crystal, space group, functional, result
kesterite-type Cu2ZnSnSe4, -, PBE0-1/3, calculated energy gap between occupied and unoccupied states 1.993 eV
ZrSc2Pt3Zn3, Amm2, PBEsol, E_form -0.87 eV/atom
Ta1 W7, #115, PBEsol, electronic density of states near the Fermi level (within about 0.4 eV) 0.512 states/eV per atom
Cu6 Ta1 Te8 V1, #115, PBEsol, K_0 36 GPa